Calculated properties

r²SCAN+U predicts that Na₃VSiO₄(BO₃) [P2₁/m] has a conduction-band effective mass of 12.00 m0.

r2SCAN gives NaSrP3O9 [P-1] an average Bader volume per Na atom of 8.5 Å³, an average Bader volume per Sr atom of 16.6 Å³, an average Bader volume per P atom of 2.9 Å³ and an average Bader volume per O atom of 16.7 Å³.